Computed values

crystal	space group	theory	result
C$_8$H$_9$N$_3$O$_3$	P2$_1$	r2SCAN+rVV10	shortest H–N bond length 1.02 Å; shortest C–H bond length 1.08 Å; shortest O–N bond length 1.23 Å; shortest C–O bond length 1.24 Å; NN C–C separation 1.38 Å
Sr$_2$MnRh$_4$Sb$_3$	P-4m2	r2SCAN	shortest Mn–Rh bond length 2.60 Å; shortest Rh–Sb bond length 2.60 Å; shortest Sr–Sb bond length 3.38 Å
Hf$_2$Rh$_2$Al	Immm	r2SCAN	shortest Rh–Al bond length 2.52 Å; shortest Hf–Rh bond length 2.71 Å
CaPd2Ge	Pnma	r2SCAN	shortest Pd–Ge bond length 2.52 Å; shortest Ca–Pd bond length 2.98 Å
NaLiAlF$_5$	C2/c	r2SCAN	shortest Al–F bond length 1.78 Å; shortest Li–F bond length 1.82 Å; shortest Na–F bond length 2.38 Å
Rh$_2$MnSi	P4/mmm	r2SCAN	shortest Rh–Si bond length 2.47 Å; shortest Rh–Mn bond length 2.74 Å
BaAuVTe$_3$	P2$_1$/m	r2SCAN+rVV10	shortest Au–Te bond length 2.70 Å; shortest V–Te bond length 2.77 Å; shortest Ba–Au bond length 3.41 Å
Ti$_3$TaMo$_8$	Immm	r2SCAN	NN Mo–Mo separation 2.67 Å; shortest Ti–Mo bond length 2.76 Å; shortest Ta–Mo bond length 2.78 Å
Tutton salt K$_2$Cu(SO$_4$)$_2$·6H$_2$O	-	r2SCAN	shortest H–O bond length 0.98 Å; shortest S–O bond length 1.47 Å; shortest Cu–O bond length 1.93 Å; shortest K–O bond length 2.78 Å
Ta$_4$AlGe	I422	r2SCAN	shortest Al–Ge bond length 2.56 Å; shortest Ta–Al bond length 2.69 Å
LiGdCu2F8	I222	r2SCAN	shortest Cu–F bond length 1.90 Å; shortest Li–F bond length 1.95 Å; shortest Gd–F bond length 2.29 Å
La$_3$Al$_4$Ge$_4$	C2/m	r2SCAN	shortest Al–Ge bond length 2.47 Å; shortest La–Ge bond length 3.20 Å
Sr2MgAu4Ga3	P-4m2	r2SCAN	shortest Au–Ga bond length 2.57 Å; shortest Mg–Au bond length 2.69 Å; shortest Sr–Ga bond length 3.43 Å
Zr$_4$CoZn	P4/mcc	r2SCAN	NN Co–Co separation 2.67 Å; NN Zn–Zn separation 2.67 Å; shortest Zr–Co bond length 2.71 Å
KPb$_2$TiBr$_8$	P-1	r2SCAN+U+rVV10	shortest Ti–Br bond length 2.57 Å; shortest Pb–Br bond length 2.84 Å; shortest K–Br bond length 3.27 Å
CoPtCl$_6$	C2/c	r2SCAN+U+rVV10	shortest Pt–Cl bond length 2.33 Å; shortest Co–Cl bond length 2.44 Å
BaPtAs$_2$	P2/m	r2SCAN+rVV10	shortest Pt–As bond length 2.51 Å; shortest Ba–Pt bond length 3.16 Å
HfFe6Ga6	Immm	r2SCAN	NN Fe–Fe separation 2.48 Å; shortest Fe–Ga bond length 2.52 Å; shortest Hf–Ga bond length 2.80 Å
Sc$_2$Zn$_3$Ga	Pmm2	r2SCAN	NN Zn–Zn separation 2.46 Å; shortest Zn–Ga bond length 2.50 Å; shortest Sc–Zn bond length 2.94 Å
Ba$_2$TeCl$_2$	P-3m1	r2SCAN+rVV10	shortest Ba–Cl bond length 3.12 Å; shortest Ba–Te bond length 3.53 Å
La$_4$Pd$_5$Cu$_2$	P2/m	r2SCAN	NN Cu–Cu separation 2.39 Å; shortest Pd–Cu bond length 2.59 Å; NN Pd–Pd separation 2.86 Å; shortest La–Pd bond length 2.94 Å
Y3AuIn2	P4/mmm	r2SCAN	shortest Y–Au bond length 3.09 Å; shortest Y–In bond length 3.28 Å
MoPt2	I4/mmm	r2SCAN	shortest Mo–Pt bond length 2.74 Å
TiPd3In	C2/c	r2SCAN	shortest Ti–Pd bond length 2.68 Å; shortest Pd–In bond length 2.73 Å